DFT results

low-density non-crystalline InGaZnO4 (mass density 5.53 g/cm³), O atom (bonded to 1 In and 2 Ga; 2.97 Å from the defect) at an O vacancy holding one H (charge +1; as H on metal; the missing O was bonded to 1 In and 2 Ga; nearest metals Ga at 1.7 Å, In at 2.2 Å, Ga at 2.5 Å, Zn at 3.0 Å and Ga at 3.5 Å)
functional: HSE06 on r2SCAN geometries
remark: such values missed their lab check; a learned potential made the glass
quadrupole coupling C_Q of ¹⁷O: 3.93 MHz

amorphous multicomponent oxide with In, Ga and Zn cations in a mole ratio of 5:1:3, O atom (bonded to 3 In and 1 Ga at 1.85 to 2.41 Å), non-defective cell, melt-quench realization 4
functional: LAK on r2SCAN geometries
remark: such values missed their lab check; a learned potential made the glass
quadrupole coupling C_Q of ¹⁷O: -2.56 MHz

amorphous multicomponent oxide with In, Ga and Zn cations in a mole ratio of 1:2:1, O atom (bonded to 3 Ga; to 1 In and 3 Ga without the defect; 3.79 Å from the defect) at interstitial H (charge +1; as a hydroxyl; nearest metals Ga at 2.5 Å, Ga at 2.5 Å, In at 2.6 Å, Ga at 2.9 Å and Ga at 3.3 Å)
functional: HSE06 on r2SCAN geometries
remark: such values missed their lab check; a learned potential made the glass
quadrupole coupling C_Q of ¹⁷O: 4.47 MHz

amorphous multicomponent oxide with In, Ga and Zn cations in a mole ratio of 4:2:3, O atom (of a hydroxyl; neighbours Ga at 1.95 Å (which has 4 O), Zn at 2.02 Å (4 O), Zn at 2.25 Å (5 O); H at 0.979 Å; 0.98 Å from the defect) at interstitial H (charge -1; as a hydroxyl; nearest metals Ga at 2.3 Å, Zn at 2.5 Å, Zn at 2.5 Å, Zn at 2.5 Å and Ga at 2.6 Å)
functional: LAK on r2SCAN geometries
remark: such values missed their lab check; a learned potential made the glass; it may ionize in a larger cell; metals trap two of the electrons, and in HSE06 such forms are almost never as stable as charge +1; the sign means little, as η is near 1
quadrupole coupling C_Q of ¹⁷O: 4.74 MHz
field-gradient asymmetry η: 0.97

amorphous multicomponent oxide with In, Ga and Zn cations in a mole ratio of 1:1:2, O atom (bonded to 1 In, 1 Ga and 2 Zn; to 1 In, 1 Ga and 1 Zn without the defect; 3.31 Å from the defect) at an O vacancy (charge +2; the missing O was bonded to 2 Ga and 1 Zn; nearest metals Ga at 2.1 Å, Zn at 2.4 Å, Zn at 3.1 Å, Ga at 3.2 Å and Zn at 3.5 Å)
functional: LAK on r2SCAN geometries
remark: such values missed their lab check; a learned potential made the glass
quadrupole coupling C_Q of ¹⁷O: 3.82 MHz

amorphous multicomponent oxide with In, Ga and Zn cations in a mole ratio of 1:1:4, O atom (bonded to 1 In and 3 Zn at 1.96 to 2.28 Å), non-defective cell, melt-quench realization 2
functional: LAK on r2SCAN geometries
remark: such values missed their lab check; a learned potential made the glass
quadrupole coupling C_Q of ¹⁷O: 3.91 MHz

amorphous In-Zn oxide (In:Zn = 1:1), O atom (bonded to 2 In and 2 Zn at 1.93 to 2.27 Å), defect-free, quenched sample 4
functional: r2SCAN
remark: such values missed their lab check; a learned potential made the glass
quadrupole coupling C_Q of ¹⁷O: -1.00 MHz
field-gradient asymmetry η: 0.66

amorphous In-Ga oxide (In:Ga = 2:1), O atom (bonded to 3 In and 1 Ga; 3.15 Å from the defect) at an O vacancy (charge +2; the missing O was bonded to 1 In and 2 Ga; nearest metals Ga at 2.3 Å, Ga at 2.4 Å, In at 2.4 Å, Ga at 3.1 Å and Ga at 3.1 Å)
functional: HSE06 on r2SCAN geometries
remark: such values missed their lab check; a learned potential made the glass; the structure isn't a minimum in HSE06; includes a lasting rearrangement of the glass
quadrupole coupling C_Q of ¹⁷O: 2.32 MHz

amorphous multicomponent oxide with In, Ga and Zn cations in a mole ratio of 1:3:2, O atom (bonded to 1 In and 2 Ga; 3.92 Å from the defect) at an O vacancy holding one H (charge +1; as H on metal; the missing O was bonded to 1 Ga and 3 Zn; nearest metals Ga at 1.7 Å, Zn at 2.1 Å, Zn at 2.1 Å, Zn at 2.3 Å and Ga at 3.0 Å)
functional: LAK on r2SCAN geometries
remark: such values missed their lab check; a learned potential made the glass
quadrupole coupling C_Q of ¹⁷O: 5.18 MHz

amorphous In-Ga oxide (In:Ga = 3:1), O atom (bonded to 4 In at 2.08 to 2.28 Å), defect-free, quenched sample 1
functional: HSE06 on r2SCAN geometries
remark: such values missed their lab check; a learned potential made the glass
quadrupole coupling C_Q of ¹⁷O: 1.59 MHz

amorphous Ga-Zn oxide (Ga:Zn = 1:5), O atom (bonded to 1 Ga and 3 Zn; to 1 Ga and 2 Zn without the defect; 3.23 Å from the defect) at interstitial H (charge -1; as H on metal; nearest metals Zn at 1.6 Å, Zn at 2.7 Å, Zn at 2.8 Å, Zn at 3.0 Å and Zn at 3.2 Å)
functional: LAK on r2SCAN geometries
remark: such values missed their lab check; a learned potential made the glass; usually not the lowest form at this charge; includes a lasting rearrangement of the glass; the sign means little, as η is near 1
quadrupole coupling C_Q of ¹⁷O: -3.75 MHz

amorphous multicomponent oxide with In, Ga and Zn cations in a mole ratio of 1:3:6, O atom (bonded to 1 Ga and 2 Zn at 1.83 to 2.07 Å), non-defective cell, melt-quench realization 4
functional: HSE06 on r2SCAN geometries
remark: such values missed their lab check; a learned potential made the glass
quadrupole coupling C_Q of ¹⁷O: -4.23 MHz